Computed values

- zinc blende ZnS (F-43m, cubic), substitutional chlorine on the sulfur site (Cl_S), 1 out of 16: SevenNet-0 (machine-learned potential) substitution energy 0.07 eV
- ordered HgSe0.25S0.75 (Pmm2, orthorhombic): PET-OMat-S (machine-learned potential) formation energy per atom -0.14 eV atom⁻¹